Calculated properties

HSE06 on r²SCAN+rVV10 geometries predicts that an α-In<sub>2</sub>Se<sub>3</sub>-type Al<sub>2</sub>Se<sub>3</sub> monolayer (relaxed starting from the polar arrangement, bottom metal 4-fold, top metal 6-fold coordinated) (remark: not checked against measurements) has a 2D sheet polarization normal to the plane (positive toward the top) of -17.31 pC/m and an electrostatic potential jump across the slab, top minus bottom vacuum of -1.955 V.